Calculated properties

transition-state theory on r2SCAN+rVV10 predicts that one CO molecule in densified amorphous SiO2 (at one cell's bottleneck, in a ring of 8 Si and 8 O atoms, centred 1.67 Å from the nearest atom of the undisturbed glass, closest contact C to O 2.42 Å) (remark: not checked against measurements; the glass is a bond-switching model; uncertain by an order of magnitude or more; a real film may be far more permeable) has a log10 permeability coefficient (mol m⁻¹ s⁻¹ Pa⁻¹) for that cell at 25 °C, dilute gas of -44.2, a log10 permeability coefficient (mol m⁻¹ s⁻¹ Pa⁻¹) for that cell at 200 °C, dilute gas of -33.7, a log10 permeability coefficient (mol m⁻¹ s⁻¹ Pa⁻¹) for that cell at 400 °C, dilute gas of -28.4 and a log10 permeability coefficient (mol m⁻¹ s⁻¹ Pa⁻¹) for that cell at 900 °C, dilute gas of -22.8.